Computed values

crystal; functional; remark; activation barrier from the separately adsorbed reactants [eV]
reaction MoOF4* + B* → MoOF3* + BF* on the Mo(110) surface; RPBE//rev-vdW-DF2; -; 0.78
reaction CH2CHCHCH2* + O* → CH2CHCHCH* + OH* on the Ru(0001) surface; rev-vdW-DF2; this method missed its lab check; 1.46